Computed values

the study of doping limits (r2SCAN, against HSE06's band edges) gives Cu6GeSi2S9 (P1) a lowest Fermi level attainable by p-type doping, referenced to the VBM of -0.41 eV and an upper limit of the Fermi level under n-type doping, measured down from the CBM of 0.66 eV.